Calculated properties

Compound  System  Theory  Minimum Cl-W distance between adsorbate Cl and surface W [angstrom]
atomic Cl adsorbed on W(110), with half a layer of O in threefold hollows (2×1)  0.88 adsorbates per nm²  vdW-DF2  2.54